Formula & Space group & Theory & Remark & Result \\
\hline
K$_{2}$PaNbO$_{6}$ & P4mm & r2SCAN & - & electron density of states mass 5.1 m_e; effective density of conduction states at 300 K 2.9e+20 per cm³; distance to the next conduction band 0.07 eV; hole mass 2.7 m_e; hole density of states mass 5.4 m_e; effective density of valence states at 300 K 3.2e+20 per cm³ \\
LaIrSbO$_{6}$ & P312 & r2SCAN & - & volume 14.0 Å³/atom \\
Na4Ge2S5 & P-1 & r2SCAN shifted to the HSE06 gap & - & onset of direct absorption at 1 per μm 3.44 eV; calculated onset above band gap 0.12 eV; onset of direct absorption at 10 per μm 3.69 eV; direct absorption at 589 nm 0.00 per μm; efficiency of an ideal solar cell 0.5 μm thick by direct absorption 1.4 % \\
Nb$_{2}$S$_{9}$ & P-1 & HSE06 & - & calculated band gap 2.04 eV \\
La$_{2}$ScRh$_{4}$P$_{3}$ & P-4m2 & r2SCAN & - & interband ε2 (0.5 eV) 30; interband ε2 (0.75 eV) 26; interband ε2 (1 eV) 29; interband ε2 (1.25 eV) 21; interband ε2 (1.5 eV) 15; interband ε2 (2 eV) 15 \\
SrRu$_{2}$Ge$_{2}$ & I4/mmm & r2SCAN & - & resistivity times mean free path along worst axis 28.9 ×10⁻¹⁶ Ω m² \\
Nb2Ni3Al & P63/mmc & r2SCAN & - & absorption of a small sphere in water (400 to 700 nm) 12 μm²/μm³; absorption of a small sphere in water (700 to 1350 nm) 4.1 μm²/μm³ \\
C$_{8}$H$_{5}$KO$_{4}$ & Pca2$_{1}$ & r2SCAN + spin-orbit coupling & - & valence spin splitting 0.00 meV; conduction spin splitting 0.00 meV \\
Tl3Ag(SeO4)2 & P-3m1 & HSE06 & - & calculated least direct gap 4.25 eV; calculated band gap with spin-orbit coupling 4.06 eV; calculated least direct gap with spin-orbit coupling 4.14 eV \\
TiNbIn & P6$_{3}$/mmc & r2SCAN & metallic, and in good metals electrons carry most of the heat & bulk over shear modulus 2.09; longitudinal sound speed 5.42 km/s; transverse sound speed 2.93 km/s; mean sound speed 3.27 km/s; Debye temperature 369 K; minimum lattice thermal conductivity 0.90 W/(m K) \\
rubidium tetraiodozincate (Rb$_{2}$ZnI$_{4}$) & P2$_{1}$/m & r2SCAN+rVV10 shifted to the HSE06 gap & - & onset of direct absorption at 1 per μm 4.22 eV; calculated onset above band gap 0.06 eV; onset of direct absorption at 10 per μm 4.84 eV; direct absorption at 589 nm 0.00 per μm; efficiency of an ideal solar cell 0.5 μm thick by direct absorption 0.0 % \\
Rb$_{3}$VBr$_{6}$ & P2$_{1}$/c & r2SCAN+U+rVV10 & - & mean electron effective mass 34.00 m_e \\
YFeNiP$_{2}$ & I-4m2 & r2SCAN & - & states at the Fermi level 0.34 per eV per atom \\
Ba$_{2}$Ni & C2/m & r2SCAN+rVV10 & - & formation energy 0.04 eV/atom \\
La$_{2}$Cu$_{3}$Ag & Fmmm & r2SCAN & - & mean Bader basin volume (La) 23.1 Å³; mean Bader basin volume (Cu) 20.0 Å³; mean Bader basin volume (Ag) 24.6 Å³ \\
LaYPd4In2 & P-6m2 & r2SCAN & metallic, and in good metals electrons carry most of the heat & bulk over shear modulus 2.98; longitudinal sound speed 4.05 km/s; transverse sound speed 1.95 km/s; mean sound speed 2.19 km/s; Debye temperature 236 K; minimum lattice thermal conductivity 0.58 W/(m K) \\